Computed values

HISS predicts that carbon at an interstitial site near the interface of nitrided SiO₂ with the polar basal faces of 4H-SiC (0.6 Å into the amorphous SiO2 from interface 2, the C face, (000-1), of 4H-SiC against nitrided SiO2, bonded to 1 C + 3 Si at charge +2, bonded to 1 C + 2 Si at charge -4) (remark: one site in one model; includes a wider rearrangement of the stack; its rebonding leaves an atom further out short of a bond; the defect moves or rebonds away from this site; the same calculation in HSE06 missed its lab check) has a U_eff = E(q+1) + E(q−1) − 2E(q) at q = -1 of 0.66 eV. TASK predicts that interstitial O atom in the vicinity of the a-HfO₂/a-InGa₃Zn₂O₈ interface (distance to interface 1 = 3.1 Å, in a-HfO₂, local coordination 1 Hf + 2 O at q = +2, 4 Hf at q = -2) (remark: one site in one model; includes a wider rearrangement of the stack; the defect moves or rebonds away from this site; not converged with the cell's size; its depth differs with its charge; the same calculation in HSE06 missed its lab check) has a U_eff = E(q+1) + E(q−1) − 2E(q) at q = 0 of 0.19 eV and a U_eff = E(q+1) + E(q−1) − 2E(q) at q = -1 of -0.11 eV. HSE06 gives a Ge vacancy near the SiO₂/relaxed Si₀.₂₅Ge₀.₇₅(001) interface (distance into Si₀.₂₅Ge₀.₇₅ from interface 2: 4.7 Å, first coordination shell of 3 Ge and 1 Si) (remark: one site in one model; includes a wider rearrangement of the stack; not converged with the cell's size; a broken-symmetry spin state; this method missed its lab check) a U_eff = E(q+1) + E(q−1) − 2E(q) at q = -1 of 0.39 eV, a U_eff = E(q+1) + E(q−1) − 2E(q) at q = -2 of 0.28 eV and a U_eff = E(q+1) + E(q−1) − 2E(q) at q = -3 of 0.30 eV. HISS gives substitutional S on the O site near the interface of amorphous HfO₂ on monolayer MoS₂ (at a depth of 1.4 Å in amorphous HfO₂ from interface 2, 3-fold coordinated by Hf) (remark: one site in one model; a nearby site is lower; a lower state of another sort isn't counted; includes a wider rearrangement of the stack; the same calculation in HSE06 missed its lab check) a U_eff = E(q+1) + E(q−1) − 2E(q) at q = +2 of 2.61 eV. HSE06 gives interstitial O atom in the vicinity of the a-ZrO₂/a-SiO₂ interface (in a-ZrO₂, 0.4 Å from interface 1, nearest neighbours 1 O + 1 Zr (q = +2) and 1 Si + 1 Zr (q = -2)) (remark: one site in one model; includes a wider rearrangement of the stack; not converged with the cell's size; this method missed its lab check) a U_eff = E(q+1) + E(q−1) − 2E(q) at q = +1 of 0.78 eV, a U_eff = E(q+1) + E(q−1) − 2E(q) at q = 0 of 0.25 eV and a U_eff = E(q+1) + E(q−1) − 2E(q) at q = -1 of -0.46 eV. HSE06 predicts that interstitial H atom in the vicinity of the a-ZrO₂/a-Al₂O₃ interface (on the a-ZrO₂ side, 4.2 Å from interface 2, bonds: 1 O at charge +1, 2 Zr at charge -2) (remark: one site in one model; the H stays a proton, with its electrons on the stack's own atoms; this method missed its lab check) has a U_eff = E(q+1) + E(q−1) − 2E(q) at q = 0 of -2.06 eV and a U_eff = E(q+1) + E(q−1) − 2E(q) at q = -1 of 2.28 eV. HISS predicts that an N vacancy near the interface of Al₀.₅Ga₀.₅N strained in-plane to the GaN(0001) lattice (3.5 Å into Al₀.₅Ga₀.₅N from interface 1, Ga-face GaN (0001) / Al₀.₅Ga₀.₅N, mixed 2 Al, 2 Ga coordination) (remark: one site in one model; the same calculation in HSE06 missed its lab check) has a U_eff = E(q+1) + E(q−1) − 2E(q) at q = +2 of -0.16 eV, a U_eff = E(q+1) + E(q−1) − 2E(q) at q = +1 of 2.83 eV and a U_eff = E(q+1) + E(q−1) − 2E(q) at q = 0 of 0.29 eV. HISS gives O-site N near the a-HfO₂/a-InGaZn₄O₇ interface (a-InGaZn₄O₇ side, 4.0 Å from interface 2, local coordination 1 Ga + 2 Zn) (remark: one site in one model; includes a wider rearrangement of the stack; not converged with the cell's size; an unsure charge correction; the same calculation in HSE06 missed its lab check) a U_eff = E(q+1) + E(q−1) − 2E(q) at q = +4 of -0.07 eV.